{"formula": "NbRuNiAl", "sg": "I-4m2, #119", "case": "Al_Ni⁰ defect, 32-atom cell", "xc": "DFT-r2SCAN", "electronic DOS in a window of about ±0.4 eV centered on the Fermi energy [states/eV per atom]": 0.581}
{"formula": "NiAu2Ag3Pd6In3", "sg": "Cm, #8", "xc": "MS1", "remark": "doubtful", "electronic DOS in a window of about ±0.4 eV centered on the Fermi energy [states/eV per atom]": 0.763, "spin polarisation near the Fermi level [%]": -30.63, "maximum local spin moment [μ_B]": 0.736}